Task: estimate the DFT-r2SCAN result for AuSn [P63/mmc] (NiAs-type structure, in shear on (0001) along [2-1-10], other stresses relaxed) (remark: past the first instability in r2SCAN).
Answer: Au-Sn bond length (most elongated bond of this type) under a shear strain of 17.5% 3.115 Å, Au-Sn bond length (most elongated bond of this type) under a shear strain of 21% 3.170 Å, Au-Sn bond length (most elongated bond of this type) under a shear strain of 22.4% 3.192 Å, Au-Sn bond length (most elongated bond of this type) under a shear strain of 24.5% 3.225 Å and Au-Sn bond length (most elongated bond of this type) under a shear strain of 28% 3.266 Å